crystal & symmetry & case & functional & lowest optical phonon at the zone centre (negative if imaginary) [cm⁻¹] & mean electronic relative permittivity & long-wavelength refractive index (mean over directions) & birefringence (extraordinary less ordinary index) & experimental value \\
\hline
rock-salt magnesium sulfide & Fm$\bar{3}$m, cubic & biaxial ε$_{∥}$ = +2%, (001) plane & DFT-LDA & 206.4 & 5.508 & 2.347 & -0.018 & unstrained MgS (halite structure, Fm-3m): refractive index 2.27 (at 589 nm); unstrained MgS (rock salt, Fm-3m): electronic permittivity 5.1 \\